DFT results

Within HSE06, CN₂O₃Ti₁₂ (space group Cmm2, #35) (pressurized to 10 GPa) is found to have a calculated electronic band gap of 0.00 eV.

Within HSE06, Co₆MnV (space group P6̄m2, #187) is found to have a calculated electronic band gap of 0.00 eV.

ordered Hf₀.₅Zr₀.₅SSe (space group P1, #1) was studied in rVV10, where its calculated electronic band gap equals 0.60 eV.

Within PBEsol, CdPb₅SeTe₅ (space group P3m1, #156) (-2.4% (0001) biaxial strain) is found to have a calculated electronic band gap of 0.19 eV.

MnP-type PRu (pressurized to 8 GPa) was studied in vdW-DF3-opt2, where its calculated electronic band gap equals 0.00 eV.

lakargiite (CaO₃Zr) (pressurized to 12 GPa) was studied in DD-r2SCANH, where its calculated electronic band gap equals 6.64 eV.

As₄Ga₃N₄Sb₅ (space group R3m, #160) was studied in GAM, where its calculated electronic band gap equals 0.00 eV.

Within SCAN+rVV10, NTe (space group Cmcm, #63) is found to have a calculated electronic band gap of 0.00 eV.

Within HSE12s, Pt₄Sc₅Sn (space group P4/mmm, #123) is found to have a calculated electronic band gap of 0.00 eV.

Mo₂O₈W (space group P3̄m1, #164) (+2% (001) biaxial strain) was studied in r2SCAN-L, where its calculated electronic band gap equals 0.00 eV.

GeSeTe (space group P2₁/m, #11) was studied in rMS-RPBEl, where its calculated electronic band gap equals 0.00 eV.

Within TM, CaGaIrSn (space group Cmc2₁, #36) (pressurized to 2 GPa) is found to have a calculated electronic band gap of 0.00 eV.

BaLa2O4 (space group Cmcm) (+1.5% uniaxial strain along [100]) was studied in GW (G0W0 from r2SCAN), where its calculated electronic band gap equals 3.92 eV.

Nb3Au (space group P4/nmm) (on the lattice of Nb3Cu) was studied in r2SCAN, where its calculated electronic band gap equals 0.00 eV. Measurements on unstrained Nb3Au (phase not stated) find a band gap of 0 eV (a metal, no gap).

Within revTPSS, Al₂CoIr (space group I4/mmm, #139) is found to have a calculated electronic band gap of 0.00 eV.

MgAl2O4 spinel (space group Fd-3m) (-0.5% biaxial strain in the (110) plane) was studied in HSE06, where its calculated electronic band gap equals 7.24 eV.

Within LDA, FeGa6Ge2 (space group P-62m) is found to have a calculated electronic band gap of 0.00 eV.

Within RS-DDH, Sr2TaNO3 (space group Immm) is found to have a calculated electronic band gap of 1.83 eV.

CaLa₂O₆Rh (space group R3̄, #148) (-2.25% (0001) biaxial strain) was studied in PBEsol+DMFT, where its calculated electronic band gap equals 0.00 eV.

Within HSE06+D3(BJ), gamma-O₂Se (space group Pmc2₁, #26) (-2% (001) biaxial strain) is found to have a calculated electronic band gap of 5.21 eV.

Ga₄GeO₄ (space group Cmc2₁, #36) (fixed Al₄GeO₄ cell) was studied in r2SCAN0, where its calculated electronic band gap equals 4.26 eV.

Within PBEsol, NiRh3Co4 (space group P4mm) (-2.25% uniaxial strain along [110], other dimensions held) is found to have a calculated electronic band gap of 0.00 eV.

In2S2Se (space group R-3m) (on the lattice of Sb2S2Se) was studied in HSE06+D3, where its calculated electronic band gap equals 1.35 eV.

Au₂In₄Pb (space group I4mm, #107) was studied in r2SCAN, where its calculated electronic band gap equals 0.00 eV.